Relaxed structures from a DFT study of Cu on Si's site at the Lomer edge dislocation in Si (Fd-3m)

They can include metastable forms and reference structures, such as a clean host or a free molecule. Learned potentials proposed many of the starting structures, and made any amorphous part.

The defect in the dipole's cell (CuSi559, charge -1), relaxed in r2SCAN:
560
Lattice="19.118 -19.3038 -1.9265 19.1181 19.3038 1.9234 0 0 15.3992" pbc="T T T"
Si 19.197 -17.247 -0.002
Si 21.213 -15.864 -0.002
Si 17.388 -15.839 -0.002
Si 15.895 -11.672 -0.001
Si 19.628 -11.732 -0.002
Si 23.467 -11.727 -0.002
Si 12.128 -11.551 -0.002
Si 25.448 -10.364 -0.002
Si 14.052 -10.283 -0.002
Si 17.784 -10.308 -0.002
Si 21.55 -10.336 -0.002
Si 8.273 -6.478 -0.001
Si 12.12 -6.465 -0.001
Si 15.844 -6.277 -0.001
Si 19.542 -6.168 -0.002
Si 23.401 -6.15 -0.002
Si 27.358 -6.037 -0.003
Si 31.277 -6.035 -0.003
Si 10.193 -5.24 -0.001
Si 6.49 -5.028 -0.001
Si 13.903 -5.011 -0.001
Si 17.599 -4.773 -0.002
Si 21.403 -4.776 -0.002
Si 25.306 -4.739 -0.003
Si 33.341 -4.741 -0.003
Si 29.32 -4.571 -0.003
Si 9.008 -1.242 -0.001
Si 11.392 -1.239 0
Si 5.41 -0.767 0
Si 1.54 -0.71 0
Si 15 -0.736 -0.001
Si 22.699 -0.692 -0.002
Si 35.905 -0.666 -0.003
Si 26.69 -0.559 -0.003
Si 31.963 -0.542 -0.003
Si 18.969 -0.446 -0.001
Si 18.849 -18.592 1.923
Si 17.578 -14.481 1.923
Si 21.392 -14.492 1.923
Si 19.53 -13.101 1.922
Si 23.393 -13.131 1.922
Si 15.825 -12.986 1.923
Si 10.194 -9.012 1.922
Si 14.058 -8.994 1.921
Si 17.788 -8.969 1.922
Si 21.552 -8.943 1.922
Si 25.449 -8.927 1.922
Si 29.313 -8.927 1.923
Si 8.256 -7.756 1.922
Si 12.126 -7.743 1.922
Si 15.902 -7.601 1.918
Si 23.471 -7.557 1.92
Si 19.63 -7.544 1.92
Si 27.381 -7.483 1.923
Si 10.197 -3.993 1.924
Si 6.585 -3.725 1.924
Si 13.819 -3.705 1.921
Si 17.44 -3.374 1.895
Si 21.242 -3.393 1.918
Si 25.189 -3.355 1.934
Si 33.467 -3.342 1.922
Si 29.322 -3.111 1.926
Si 8.507 -2.479 1.923
Si 11.887 -2.476 1.924
Si 4.987 -2.102 1.925
Si 15.414 -2.075 1.918
Si 23.117 -2.019 1.899
Si 35.572 -2.021 1.922
Si 19.26 -1.935 1.878
Si 27.079 -1.903 1.924
Si 31.573 -1.895 1.922
Si 7.934 1.896 1.924
Si 12.438 1.9 1.926
Si 20.177 1.915 1.894
Si 3.935 2.022 1.925
Si 16.425 2.05 1.933
Si 24.088 2.058 1.9
Si 34.52 2.103 1.922
Si 27.615 2.472 1.918
Si 31.001 2.483 1.924
Si 10.187 3.112 1.925
Si 6.04 3.344 1.924
Si 22.038 3.327 1.88
Si 14.325 3.353 1.93
Si 25.676 3.696 1.919
Si 32.923 3.727 1.923
Si 29.304 3.989 1.922
Si 8.254 7.487 1.924
Si 12.127 7.485 1.925
Si 19.876 7.542 1.92
Si 16.032 7.565 1.922
Si 23.6 7.592 1.916
Si 27.376 7.739 1.921
Si 10.193 8.928 1.924
Si 14.056 8.933 1.923
Si 17.956 8.944 1.924
Si 21.719 8.967 1.921
Si 25.443 8.988 1.92
Si 29.308 9.009 1.922
Si 23.681 12.987 1.922
Si 16.113 13.133 1.924
Si 19.977 13.102 1.923
Si 18.114 14.493 1.924
Si 21.928 14.482 1.923
Si 18.286 3.436 1.951
Si 19.197 -17.247 3.848
Si 21.214 -15.864 3.848
Si 17.389 -15.838 3.848
Si 15.895 -11.671 3.848
Si 19.627 -11.732 3.847
Si 23.466 -11.727 3.847
Si 12.128 -11.55 3.846
Si 25.447 -10.363 3.847
Si 14.052 -10.283 3.845
Si 17.784 -10.308 3.846
Si 21.55 -10.336 3.846
Si 8.27 -6.482 3.849
Si 12.12 -6.466 3.846
Si 15.847 -6.274 3.833
Si 19.537 -6.172 3.842
Si 23.4 -6.154 3.846
Si 31.278 -6.035 3.848
Si 10.191 -5.243 3.848
Si 6.49 -5.029 3.848
Si 13.902 -5.012 3.844
Si 17.601 -4.765 3.823
Si 21.4 -4.784 3.836
Si 33.341 -4.741 3.847
Si 29.32 -4.573 3.849
Si 9.002 -1.246 3.849
Si 5.409 -0.768 3.85
Si 14.978 -0.755 3.849
Si 1.539 -0.711 3.85
Si 22.721 -0.674 3.83
Si 35.904 -0.666 3.847
Si 26.668 -0.548 3.844
Si 31.962 -0.542 3.847
Si 7.543 0.543 3.849
Si 12.838 0.548 3.849
Si 3.602 0.667 3.85
Si 16.785 0.679 3.845
Si 24.528 0.758 3.843
Si 34.097 0.769 3.847
Si 28.121 1.245 3.846
Si 30.503 1.247 3.847
Si 10.188 4.574 3.85
Si 6.166 4.743 3.849
Si 21.899 4.746 3.808
Si 25.599 5.008 3.839
Si 33.016 5.029 3.847
Si 29.309 5.239 3.845
Si 8.228 6.038 3.849
Si 19.973 6.172 3.845
Si 23.65 6.263 3.83
Si 27.381 6.462 3.845
Si 31.23 6.476 3.846
Si 17.956 10.338 3.847
Si 21.722 10.307 3.845
Si 25.451 10.279 3.843
Si 14.057 10.369 3.848
Si 16.04 11.73 3.849
Si 19.879 11.733 3.848
Si 23.611 11.672 3.846
Si 12.133 11.821 3.849
Si 22.118 15.839 3.848
Si 18.294 15.865 3.849
Si 20.31 17.248 3.848
Si 27.36 -6.041 3.853
Si 25.307 -4.747 3.852
Si 11.384 -1.244 3.85
Si 18.858 -0.696 3.86
Si 20.661 0.739 3.87
Si 14.206 4.748 3.854
Si 18.089 4.814 3.856
Si 12.148 6.04 3.852
Si 16.098 6.175 3.857
Si 18.849 -18.592 5.773
Si 17.578 -14.48 5.773
Si 21.392 -14.491 5.773
Si 19.53 -13.099 5.773
Si 23.393 -13.13 5.772
Si 15.826 -12.984 5.773
Si 10.193 -9.014 5.772
Si 14.058 -8.992 5.767
Si 17.786 -8.969 5.77
Si 21.55 -8.944 5.771
Si 25.448 -8.928 5.772
Si 29.313 -8.927 5.775
Si 8.252 -7.762 5.773
Si 12.125 -7.743 5.771
Si 15.903 -7.598 5.761
Si 23.47 -7.559 5.77
Si 19.628 -7.545 5.768
Si 27.38 -7.485 5.775
Si 10.19 -3.996 5.774
Si 6.582 -3.727 5.774
Si 13.806 -3.717 5.773
Si 17.39 -3.45 5.772
Si 21.219 -3.429 5.771
Si 25.165 -3.341 5.77
Si 33.464 -3.342 5.772
Si 29.314 -3.11 5.772
Si 8.502 -2.48 5.773
Si 11.879 -2.481 5.774
Si 4.985 -2.103 5.774
Si 15.401 -2.092 5.772
Si 19.199 -2.048 5.776
Si 23.059 -2.013 5.765
Si 35.57 -2.021 5.772
Si 27.06 -1.893 5.772
Si 31.569 -1.894 5.772
Si 7.935 1.895 5.774
Si 12.445 1.896 5.775
Si 3.935 2.022 5.774
Si 16.447 2.024 5.774
Si 20.301 2.048 5.794
Si 24.103 2.091 5.769
Si 34.521 2.103 5.772
Si 27.624 2.48 5.771
Si 31.002 2.48 5.772
Si 10.19 3.112 5.774
Si 6.041 3.344 5.774
Si 14.339 3.345 5.774
Si 18.287 3.44 5.777
Si 22.112 3.449 5.772
Si 25.696 3.717 5.772
Si 32.923 3.727 5.772
Si 29.313 3.996 5.773
Si 8.254 7.487 5.774
Si 12.126 7.486 5.776
Si 19.88 7.547 5.769
Si 16.028 7.575 5.777
Si 23.599 7.593 5.757
Si 27.377 7.74 5.769
Si 10.192 8.929 5.776
Si 14.053 8.939 5.777
Si 17.956 8.947 5.772
Si 21.722 8.971 5.771
Si 25.443 8.989 5.765
Si 29.308 9.01 5.77
Si 23.681 12.985 5.772
Si 16.113 13.133 5.774
Si 19.977 13.101 5.773
Si 18.115 14.493 5.773
Si 21.929 14.48 5.773
Si 19.197 -17.247 7.698
Si 21.214 -15.864 7.697
Si 17.389 -15.838 7.698
Si 15.895 -11.669 7.698
Si 19.626 -11.73 7.698
Si 23.465 -11.727 7.697
Si 12.133 -11.544 7.699
Si 25.446 -10.364 7.697
Si 10.192 -10.292 7.7
Si 14.057 -10.273 7.699
Si 17.783 -10.304 7.698
Si 21.549 -10.335 7.697
Si 8.267 -6.484 7.698
Si 12.114 -6.47 7.698
Si 15.828 -6.302 7.698
Si 19.532 -6.184 7.698
Si 23.398 -6.16 7.697
Si 27.352 -6.034 7.697
Si 31.275 -6.034 7.698
Si 10.187 -5.245 7.698
Si 6.488 -5.029 7.699
Si 13.897 -5.019 7.699
Si 17.578 -4.808 7.698
Si 21.397 -4.798 7.698
Si 25.291 -4.735 7.697
Si 33.339 -4.741 7.697
Si 29.315 -4.57 7.698
Si 9 -1.247 7.698
Si 11.383 -1.246 7.699
Si 5.408 -0.768 7.699
Si 14.976 -0.762 7.698
Si 1.539 -0.711 7.699
Si 18.85 -0.706 7.699
Si 22.725 -0.671 7.698
Si 35.903 -0.666 7.696
Si 26.666 -0.544 7.697
Si 31.962 -0.542 7.697
Si 7.543 0.543 7.699
Si 12.839 0.545 7.699
Si 3.602 0.667 7.699
Si 16.783 0.672 7.699
Si 20.66 0.71 7.699
Si 24.529 0.765 7.698
Si 34.097 0.769 7.696
Si 28.121 1.247 7.697
Si 30.504 1.248 7.698
Si 10.19 4.574 7.699
Si 6.166 4.744 7.699
Si 14.214 4.741 7.699
Si 18.105 4.808 7.699
Si 21.928 4.808 7.698
Si 25.607 5.018 7.698
Si 33.018 5.03 7.697
Si 29.316 5.243 7.698
Si 8.228 6.038 7.699
Si 12.153 6.036 7.699
Si 16.105 6.17 7.699
Si 19.976 6.187 7.699
Si 23.677 6.303 7.698
Si 27.389 6.469 7.698
Si 31.236 6.482 7.698
Si 17.958 10.338 7.699
Si 21.724 10.306 7.698
Si 25.445 10.27 7.697
Si 14.054 10.374 7.699
Si 16.04 11.729 7.699
Si 19.881 11.732 7.698
Si 23.612 11.671 7.697
Si 12.131 11.823 7.7
Si 22.116 15.838 7.698
Si 18.292 15.865 7.699
Si 20.309 17.248 7.698
Si 18.849 -18.592 9.623
Si 17.578 -14.48 9.623
Si 21.392 -14.491 9.622
Si 19.529 -13.1 9.622
Si 23.392 -13.13 9.622
Si 15.826 -12.984 9.623
Si 10.195 -9.012 9.626
Si 14.059 -8.992 9.63
Si 17.786 -8.97 9.626
Si 21.551 -8.944 9.624
Si 25.448 -8.929 9.622
Si 29.314 -8.929 9.619
Si 8.256 -7.756 9.627
Si 12.126 -7.742 9.626
Si 15.904 -7.598 9.636
Si 23.47 -7.56 9.625
Si 19.628 -7.545 9.627
Si 27.381 -7.486 9.619
Si 10.19 -3.996 9.623
Si 6.582 -3.726 9.624
Si 13.806 -3.717 9.624
Si 17.391 -3.45 9.624
Si 21.219 -3.429 9.624
Si 25.165 -3.341 9.624
Si 33.464 -3.342 9.622
Si 29.314 -3.109 9.622
Si 8.503 -2.48 9.624
Si 11.879 -2.481 9.624
Si 4.985 -2.103 9.624
Si 15.401 -2.092 9.625
Si 19.199 -2.048 9.621
Si 23.059 -2.013 9.631
Si 35.57 -2.021 9.621
Si 27.06 -1.893 9.623
Si 31.569 -1.894 9.622
Si 7.936 1.895 9.623
Si 12.445 1.896 9.623
Si 3.935 2.022 9.624
Si 16.447 2.024 9.623
Si 20.301 2.048 9.604
Si 24.103 2.091 9.628
Si 34.521 2.104 9.621
Si 27.624 2.48 9.623
Si 31.002 2.481 9.623
Si 10.19 3.111 9.623
Si 6.041 3.344 9.623
Si 14.339 3.344 9.624
Si 18.287 3.439 9.622
Si 22.112 3.45 9.626
Si 25.697 3.717 9.624
Si 32.923 3.727 9.622
Si 29.313 3.996 9.622
Si 8.254 7.486 9.623
Si 12.127 7.484 9.622
Si 19.88 7.548 9.629
Si 16.029 7.574 9.621
Si 23.6 7.593 9.638
Si 27.378 7.741 9.625
Si 10.194 8.925 9.623
Si 14.053 8.938 9.621
Si 17.957 8.947 9.625
Si 21.722 8.971 9.626
Si 25.444 8.989 9.631
Si 23.679 12.985 9.623
Si 16.112 13.133 9.624
Si 19.976 13.101 9.624
Si 18.114 14.493 9.623
Si 21.928 14.48 9.623
Si 19.197 -17.247 11.547
Si 21.213 -15.864 11.547
Si 17.388 -15.838 11.547
Si 15.895 -11.672 11.549
Si 19.627 -11.732 11.548
Si 23.467 -11.727 11.547
Si 12.128 -11.55 11.55
Si 25.447 -10.364 11.548
Si 21.55 -10.336 11.548
Si 23.4 -6.155 11.549
Si 27.36 -6.042 11.541
Si 31.278 -6.037 11.545
Si 25.307 -4.747 11.542
Si 33.341 -4.741 11.547
Si 29.32 -4.574 11.545
Si 9.002 -1.245 11.548
Si 11.384 -1.244 11.548
Si 5.409 -0.767 11.549
Si 14.979 -0.755 11.548
Si 1.539 -0.71 11.549
Si 18.858 -0.696 11.537
Si 35.904 -0.666 11.546
Si 31.962 -0.542 11.547
Si 7.543 0.544 11.549
Si 12.838 0.548 11.549
Si 3.602 0.667 11.549
Si 20.661 0.739 11.528
Si 34.097 0.769 11.546
Si 28.121 1.245 11.547
Si 30.503 1.247 11.548
Si 10.188 4.574 11.548
Si 6.165 4.744 11.548
Si 14.207 4.747 11.545
Si 18.09 4.813 11.542
Si 33.017 5.031 11.546
Si 29.311 5.241 11.548
Si 8.227 6.038 11.548
Si 12.149 6.038 11.546
Si 16.098 6.174 11.542
Si 27.382 6.464 11.55
Si 31.232 6.48 11.546
Si 14.057 10.368 11.549
Si 16.04 11.729 11.549
Si 19.879 11.732 11.549
Si 23.611 11.672 11.549
Si 12.133 11.82 11.548
Si 22.117 15.839 11.548
Si 18.292 15.865 11.548
Si 20.309 17.248 11.548
Si 14.052 -10.283 11.551
Si 17.784 -10.308 11.55
Si 8.273 -6.478 11.551
Si 12.121 -6.465 11.551
Si 15.848 -6.273 11.564
Si 19.537 -6.172 11.553
Si 10.193 -5.24 11.55
Si 6.49 -5.027 11.55
Si 13.903 -5.011 11.554
Si 17.602 -4.765 11.573
Si 21.401 -4.784 11.559
Si 22.721 -0.674 11.565
Si 26.668 -0.548 11.55
Si 16.785 0.679 11.552
Si 24.528 0.758 11.553
Si 21.9 4.747 11.588
Si 25.6 5.008 11.555
Si 19.974 6.172 11.552
Si 23.651 6.264 11.566
Si 17.956 10.338 11.55
Si 21.723 10.308 11.551
Si 25.451 10.279 11.553
Si 18.288 3.435 13.447
Si 18.849 -18.592 13.473
Si 17.578 -14.481 13.473
Si 21.392 -14.492 13.472
Si 19.53 -13.101 13.473
Si 23.393 -13.131 13.472
Si 15.825 -12.987 13.473
Si 10.194 -9.012 13.474
Si 14.058 -8.994 13.475
Si 17.788 -8.969 13.475
Si 21.552 -8.943 13.473
Si 25.449 -8.928 13.472
Si 29.313 -8.927 13.471
Si 8.256 -7.756 13.474
Si 12.126 -7.743 13.474
Si 15.902 -7.601 13.478
Si 23.472 -7.557 13.474
Si 19.631 -7.544 13.476
Si 27.381 -7.483 13.471
Si 10.199 -3.991 13.474
Si 6.586 -3.724 13.475
Si 13.82 -3.705 13.476
Si 17.44 -3.373 13.501
Si 21.242 -3.393 13.477
Si 25.189 -3.356 13.46
Si 33.467 -3.342 13.472
Si 29.322 -3.112 13.468
Si 8.508 -2.478 13.475
Si 11.888 -2.475 13.475
Si 4.987 -2.102 13.474
Si 15.415 -2.075 13.479
Si 23.117 -2.02 13.496
Si 35.572 -2.021 13.471
Si 19.261 -1.935 13.518
Si 27.079 -1.903 13.47
Si 31.573 -1.895 13.471
Si 7.934 1.896 13.473
Si 12.438 1.9 13.472
Si 20.179 1.914 13.505
Si 3.935 2.022 13.474
Si 16.426 2.05 13.465
Si 24.089 2.058 13.496
Si 34.52 2.103 13.471
Si 27.616 2.474 13.475
Si 31.001 2.484 13.471
Si 10.187 3.111 13.473
Si 6.04 3.344 13.473
Si 22.039 3.328 13.516
Si 14.325 3.353 13.468
Si 25.677 3.697 13.475
Si 32.923 3.728 13.47
Si 29.305 3.991 13.472
Si 8.254 7.486 13.473
Si 12.127 7.484 13.473
Si 19.876 7.542 13.477
Si 16.033 7.564 13.476
Si 23.6 7.592 13.48
Si 27.376 7.739 13.475
Si 10.193 8.928 13.473
Si 14.057 8.933 13.474
Si 17.956 8.944 13.474
Si 21.719 8.967 13.475
Si 25.443 8.988 13.476
Si 29.308 9.009 13.474
Si 23.681 12.987 13.474
Si 16.113 13.133 13.474
Si 19.976 13.102 13.474
Si 18.114 14.493 13.473
Si 21.928 14.481 13.473
Si 7.545 0.544 15.399
Si 12.847 0.555 15.399
Si 3.603 0.667 15.399
Si 16.796 0.727 15.398
Si 24.541 0.697 15.397
Cu 20.87 0.775 15.4
Si 34.097 0.768 15.396
Si 28.132 1.238 15.396
Si 30.51 1.251 15.397
Si 10.188 4.574 15.398
Si 6.166 4.743 15.398
Si 14.208 4.744 15.399
Si 21.899 4.75 15.398
Si 18.103 4.781 15.399
Si 25.599 5.004 15.397
Si 33.016 5.028 15.397
Si 29.309 5.238 15.397
Si 8.228 6.038 15.398
Si 12.15 6.038 15.399
Si 16.111 6.157 15.399
Si 19.968 6.166 15.398
Si 23.651 6.261 15.398
Si 27.38 6.46 15.397
Si 31.23 6.475 15.397
Si 17.956 10.337 15.399
Si 21.722 10.307 15.398
Si 25.451 10.279 15.398
Si 14.057 10.368 15.398
Si 16.04 11.729 15.398
Si 19.879 11.732 15.398
Si 23.61 11.671 15.397
Si 12.133 11.821 15.398
Si 22.118 15.839 15.398
Si 18.293 15.866 15.398
Si 20.31 17.248 15.398
